DFT results

formula & system & functional & remark & decimal log of the ratio of uptake rates on TiN(100) and on Si$_3$N$_4$ at 350 °C \\
\hline
clean TiN(100) versus NH$_2$/NH-terminated amorphous Si$_3$N$_4$ (4.3 and 4.3 nm⁻², respectively) & initial uptake of bis(ethylcyclopentadienyl)ruthenium after the inhibitor 3-hexyne (100 Pa; a layer with a one-molecule gap in each cell wherever it stays), precursor pressure of 10 Pa & transition-state theory on rev-vdW-DF2//r2SCAN+rVV10 (no better than guessing on published processes) & this method missed its lab check on sticking probabilities; first steps on ideal surfaces, not a film's selectivity; one patch of a glass that a learned potential made; the slab has a lower form; this approach missed its lab check on selectivity; uptake on Si3N4 is rough; uptake on TiN(100) is rough & 5.8 \\